- rutile germanium dioxide, ruthenium-on-germanium substitution (RuGe), charge +1, spin 3/2, about D2h symmetry, nucleus: Ge with 6 O at 1.85 to 1.91 Å, 2.93 Å from the atom with the most spin, mean of 2 alike: r2SCAN on HSE06 geometries (remark: the isotropic part lacks core polarization) ⁷³Ge Fermi contact hyperfine interaction -8.07 MHz, b(⁷³Ge) (hyperfine tensor with A∥ = a + 2b) -0.40 MHz
- alpha-germanium, carbon at an interstitial site (C_i), at the measured lattice, charge +1, spin 1/2, about C2v symmetry, nucleus: Ge with 4 Ge at 2.44 to 2.45 Å, 7.31 Å from the atom with the most spin, mean of 4 alike: DD-PBE0 on HSE06 geometries (remark: the isotropic part lacks core polarization) ⁷³Ge Fermi contact hyperfine interaction -1.45 MHz, b(⁷³Ge) (hyperfine tensor with A∥ = a + 2b) -0.27 MHz
- zinc-blende SiGe (space group F-43m), Re on Si's site, an ordered alloy, charge 0, spin 1/2, about D2d symmetry, nucleus: Ge with 3 Si at 2.41 Å and 1 Re at 2.42 Å, 2.42 Å from the atom with the most spin, mean of 4 alike: DD-PBE0 on HSE06 geometries (remark: the isotropic part lacks core polarization) ⁷³Ge Fermi contact hyperfine interaction 12.9 MHz, b(⁷³Ge) (hyperfine tensor with A∥ = a + 2b) 0.64 MHz
- wurtzite aluminum nitride (space group No. 186), pair made of a germanium-on-aluminum substitution and hydrogen at an interstitial site (Ge_Al–H_i), charge +1, spin 1/2, about Cs symmetry, nucleus: Ge with 4 N at 1.87 Å, part of the defect, 2.52 Å from the atom with the most spin: PBEsol on HSE06 geometries (remark: this charge is never the stable one; the isotropic part lacks core polarization) ⁷³Ge Fermi contact hyperfine interaction -3.52 MHz, b(⁷³Ge) (hyperfine tensor with A∥ = a + 2b) -0.27 MHz